First-principles data

According to DFT-r2SCAN, Rh diffusion in bulk hcp Ru (remark: this method missed its lab check) has a Rh–V pair migration energy (Ru sites) of 2.40 eV.